[DFT (PBE)] titanium (P6/mmm): DOS within ~0.2 eV of EF = 0.919 states/eV per atom, mean magnitude of the group velocity on the Fermi surface = 2.458 10⁵ m/s
[PET-OMAD-S (machine-learned potential)] NbWTa2Ge8 (Pmmm): min. optical phonon freq. at Γ (imag. as negative) = 106.5 1/cm
[HSE06@PBE] Sr2ZrSnO6 (I4/m), lattice parameters set to Sr2ZrPbO6 values: calculated lowest direct bandgap = 5.602 eV
[PET-OMat-S (machine-learned potential)] Ag3Cu2NiSn2 (Pm), +1.5% (001) biaxial strain: V/N = 17 A^3/atom
[r²SCAN+D3(BJ)-ATM] magnesite (magnesium carbonate): static k value = 6; vs experiment: static permittivity 8.1 (291 K, at 0.2 MHz)
[r2SCAN meta-GGA] TiPtCuAl3 (Amm2), pressure: 3 GPa: a-axis length = 3.878 Å, unit-cell parameter b = 3.684 Å, c = 11.92 Å, crystallographic density Dx = 7.556 g cm⁻³, mean distance to the closest neighbouring atom = 2.663 Å, min. Al–1NN distance = 2.639 Å
[DFT (PBEsol)] Nb2Ru3Co3 (P-4m2): formation energy from the elements = -0.2 eV atom⁻¹
[PET-OMAD-S (machine-learned potential)] HfTiGe2 (Pmma), +3% biaxial strain in the (001) plane: V/N = 17 A^3/atom
[DFT (PBEsol)] AuZnGa (F-43m): min. optical phonon freq. at Γ (imag. as negative) = 143.3 1/cm
[PET-OMAD-S (machine-learned potential)] Mg2GeSiN4 (P2_1): V/N = 11 A^3/atom
[PBE+D3(BJ)] 24R-carborundum (R3m), sheared by +2.4% between the [0001] and [1-100] axes: average electron effective mass = 0.46 m0; vs experiment: unstrained SiC (α, wurtzite, P63mc): electron mass 0.6 m_e
[PBE+D3(BJ)] HgPBr (Cm), (001) plane strained biaxially by +1.5%, remaining dimensions unchanged: mean distance to the closest neighbouring atom = 2.398 Å, min. Hg–1NN distance = 2.583 Å, d_max from Hg to its first coordination shell = 2.588 Å
[rev-vdW-DF2] SnVSeTe3 (P3m1): calculated electronic band gap = 0.0 eV
[PET-OMat-S (machine-learned potential)] Cu6AlBi (Pmm2) (remark: without LO-TO splitting): highest phonon wavenumber at q = 0 (without LO–TO splitting) = 300 1/cm
[r2SCAN meta-GGA] CdZnS2 (F-43m): crystallographic density Dx = 4.481 g cm⁻³, mean distance to the closest neighbouring atom = 2.402 Å, a-axis length = 11.28 Å
[MACE-MPA-0 (machine-learned potential)] Ta3W3N4 (P4mm): G_VRH = 97.02 GPa, aggregate Young's modulus Y (VRH) = 262.4 GPa, second-order elastic constant C11 = 506.6 GPa, second-order elastic constant C12 = 348.6 GPa, second-order elastic constant C13 = 195.6 GPa, second-order elastic constant C33 = 326.3 GPa